DFT results

compound	system	method	remark	mean position above E_v of the Hf d level in the conduction band [eV]	energy above the valence band edge of the bottom of the conduction-band Hf d level [eV]	top of the Hf d states in the conduction band, measured from the valence band maximum [eV]	filling fraction of the Hf d band within the conduction band [%]	degree of localisation on Hf of the Hf d level in the conduction band [%]
MgZnO₂ in space group Pmc2₁ doped to 1.3×10²¹ cm⁻³ with Hf on the Zn sublattice (6.25% of sites)	ordered alloy, periodic array of neutral dopants, at the undoped r2SCAN lattice, no spin-orbit coupling	TASK on r2SCAN geometries	not checked against measurements	7.06	6.55	7.83	0.0	49